{"compound": "orthorhombic TaYO₄", "space_group": "Cmmm", "method": "WC", "remark": "doubtful", "conduction-band effective mass [m_0]": 0.87}
{"compound": "Mg2SnSiN4", "space_group": "I-4", "system": "-1.5% biaxial strain in the (100) plane", "method": "DFT (LDA)", "conduction-band effective mass [m_0]": 0.28}
{"compound": "tetragonal AuNaCs₂Cl₆", "space_group": "I4/mmm", "system": "pressure: 3 GPa", "method": "DFT-PBE", "conduction-band effective mass [m_0]": 1.07}
{"compound": "Ga4AlSbAs4", "space_group": "I-4m2", "method": "PBE+D3", "remark": "doubtful: the gap is so narrow that the bands may be inverted", "conduction-band effective mass [m_0]": 0.02}
{"compound": "orthorhombic Ta₂O₅", "space_group": "Cmmm", "system": "(001) in-plane biaxial strain of -1.5%", "method": "SCAN", "remark": "doubtful", "conduction-band effective mass [m_0]": 0.42}
{"compound": "tetragonal Mg₄STe₃", "space_group": "P4̄m2", "method": "PBEsol+D3(BJ)", "conduction-band effective mass [m_0]": 0.20}
{"compound": "rhombohedral Al₄In₃P₃As₄", "space_group": "R3m", "system": "under biaxial strain of +1.6% in the (0001) plane, other dimensions fixed", "method": "DFT-PBEsol", "conduction-band effective mass [m_0]": 0.07}
{"compound": "kalsilite AlKSiO₄", "space_group": "P31c", "method": "AM05", "conduction-band effective mass [m_0]": 0.48}
{"compound": "SnSiO4", "space_group": "C2", "system": "+1.5% uniaxial strain along [010], other dimensions held", "method": "DFT-PBEsol", "conduction-band effective mass [m_0]": 0.64}
{"compound": "Pb4Sn2S4TeSe", "space_group": "Amm2", "system": "+1% biaxial strain in the (001) plane, other dimensions held", "method": "DFT-PBE", "conduction-band effective mass [m_0]": 0.42}
{"compound": "monoclinic Ta₂ScAlO₈", "space_group": "P2", "system": "+3% uniaxial deformation along [001], cell otherwise fixed", "method": "DFT-PBEsol", "conduction-band effective mass [m_0]": 1.64}
{"compound": "InScN2", "space_group": "P3m1", "method": "vdW-DF2", "conduction-band effective mass [m_0]": 0.55}
{"compound": "triclinic SnGeSi₂O₈", "space_group": "P1", "system": "+1.5% strain applied along the [001] axis", "method": "DFT-PBE", "conduction-band effective mass [m_0]": 0.73}
{"compound": "rhombohedral NbTaLi₂O₆", "space_group": "R3̄", "method": "DFT-PBE", "conduction-band effective mass [m_0]": 0.62}
{"compound": "monoclinic SnSi₃O₈", "space_group": "C2", "method": "DFT-r2SCAN", "conduction-band effective mass [m_0]": 0.78}
{"compound": "ScGaO3", "space_group": "C2/m", "method": "DFT-PBE", "conduction-band effective mass [m_0]": 0.61}
{"compound": "orthorhombic SnTi₂Ba₃O₉", "space_group": "Cmmm", "method": "WC", "remark": "doubtful", "conduction-band effective mass [m_0]": 1.37}
{"compound": "SrPbSn2O6", "space_group": "Amm2", "method": "LAK", "conduction-band effective mass [m_0]": 0.27}
{"compound": "orthorhombic HfGeTi₂O₈", "space_group": "Pmm2", "method": "GLLB-SC", "conduction-band effective mass [m_0]": 0.62}
{"compound": "tetragonal PbZrBa₂O₆", "space_group": "P4/mmm", "method": "DFT-PBE", "conduction-band effective mass [m_0]": 0.29}
{"compound": "zinc-blende SiGe", "space_group": "F4̄3m", "system": "under biaxial strain of +1.5% in the (001) plane, other dimensions fixed", "method": "GFN1-xTB (tight binding)", "remark": "doubtful: the result may have an error that comes from the set-up or the analysis", "conduction-band effective mass [m_0]": 0.33}
{"compound": "monoclinic Ga₄In₄SSe₇", "space_group": "Pm", "system": "+1.2% strain applied along the [010] axis", "method": "PBE+D3(BJ)", "conduction-band effective mass [m_0]": 0.09}
{"compound": "tetragonal TiZrBa₂O₆", "space_group": "P4/mmm", "system": "[001]–[100] shear strain: +0.75%", "method": "DFT-PBEsol", "conduction-band effective mass [m_0]": 0.59}
{"compound": "NaYbSe2", "space_group": "R-3m", "method": "DFT-r2SCAN", "conduction-band effective mass [m_0]": 0.48}
{"compound": "tetragonal Ti₂SnCaO₆", "space_group": "P4/mmm", "method": "revTPSS", "remark": "doubtful", "conduction-band effective mass [m_0]": 0.62}
{"compound": "Y2Al3BN6", "space_group": "P3m1", "method": "revPBE", "conduction-band effective mass [m_0]": 0.35}
{"compound": "triclinic SbTiNbO₆", "space_group": "P1̄", "method": "DFT-r2SCAN", "remark": "doubtful", "conduction-band effective mass [m_0]": 2.02}
{"compound": "ZnCdSSe", "space_group": "Pm", "system": "+2% uniaxial strain along [010]", "method": "DFT-PBE", "conduction-band effective mass [m_0]": 0.10}
{"compound": "Na3InF6", "space_group": "Fm-3m", "method": "DFT-r2SCAN", "conduction-band effective mass [m_0]": 0.58}
{"compound": "rhombohedral Ta₂LiNaO₆", "space_group": "R32", "method": "DFT-r2SCAN", "remark": "doubtful", "conduction-band effective mass [m_0]": 0.61}
{"compound": "tetragonal SnTiBa₂O₆", "space_group": "P4/mmm", "method": "DFT (LDA)", "conduction-band effective mass [m_0]": 0.62}
{"compound": "TiPtS4", "space_group": "P2/m", "method": "rev-vdW-DF2", "remark": "doubtful", "conduction-band effective mass [m_0]": 0.42}